a-Si0.37B0.34Y0.29O1.685
functional: r2SCAN
remark: a learned potential made the glass
static dielectric constant: 8.25

amorphous Ti58Zn31Nb11 oxide
functional: r2SCAN
remark: a learned potential made the glass
static dielectric constant: 31.5

amorphous silicon lanthanum oxynitride (La/(Si+La) = 0.07, N/(N+O) = 0.69)
functional: r2SCAN
remark: a learned potential made the glass
static dielectric constant: 8.54

a-Sn0.56Ge0.29In0.15O1.925
functional: r2SCAN
remark: a learned potential made the glass
static dielectric constant: 12.6

a-Ge0.24Te0.4Se0.36
functional: r2SCAN
remark: a learned potential made the glass
static dielectric constant: 15.9

amorphous Si86Y14 oxynitride with 6% N
functional: r2SCAN
remark: a learned potential made the glass
static dielectric constant: 5.47

a-Ge0.32As0.18Te0.28Se0.22
functional: r2SCAN
remark: a learned potential made the glass
static dielectric constant: 18.1

amorphous Ge28Ga8Se64
functional: r2SCAN
remark: a learned potential made the glass
static dielectric constant: 9.48

a-In0.58Mg0.22Ga0.1Sn0.1O1.44
functional: r2SCAN
remark: a learned potential made the glass
static dielectric constant: 14.6

a-Hf0.58Al0.27Ti0.15O1.865
functional: r2SCAN
remark: a learned potential made the glass
static dielectric constant: 17.9

a-Ge0.49Te0.33Se0.18
functional: r2SCAN
remark: a learned potential made the glass
static dielectric constant: 28.3

amorphous B65Al35 oxide
functional: r2SCAN
remark: a learned potential made the glass
static dielectric constant: 4.61

a-Hf0.74Y0.15Ti0.11O1.925
functional: r2SCAN
remark: a learned potential made the glass
static dielectric constant: 21.0

a-Ge0.39Si0.23Se0.38
functional: r2SCAN
remark: a learned potential made the glass
static dielectric constant: 15.0

amorphous hafnium lanthanum oxynitride (La/(Hf+La) = 0.15, N/(N+O) = 0.19)
functional: r2SCAN
remark: a learned potential made the glass
static dielectric constant: 20.2

amorphous Al70Si30 oxynitride with 30% N
functional: r2SCAN
remark: a learned potential made the glass
static dielectric constant: 8.74

a-Al0.52Si0.27Nb0.13Ta0.08O1.845
functional: r2SCAN
remark: a learned potential made the glass
static dielectric constant: 8.58

a-InGaOx (In:Ga = 94:6)
functional: r2SCAN
remark: a learned potential made the glass
static dielectric constant: 15.0

a-Si0.73Na0.2Zr0.07O1.7
functional: r2SCAN
remark: a learned potential made the glass
static dielectric constant: 5.57

amorphous In38Ga29Si18Sn15 oxide
functional: r2SCAN
remark: a learned potential made the glass
static dielectric constant: 13.2

amorphous lanthanum aluminum hafnium oxynitride (Al/(La+Al+Hf) = 0.35, Hf/(La+Al+Hf) = 0.19, N/(N+O) = 0.4)
functional: r2SCAN
remark: a learned potential made the glass
static dielectric constant: 19.9

a-Hf0.6Zr0.25Si0.15O2
functional: r2SCAN
remark: a learned potential made the glass
static dielectric constant: 17.5

a-Si0.82Mg0.12Al0.06O1.85
functional: r2SCAN
remark: a learned potential made the glass
static dielectric constant: 4.35

a-Ti0.74Ba0.26O1.74
functional: r2SCAN
remark: a learned potential made the glass
static dielectric constant: 22.7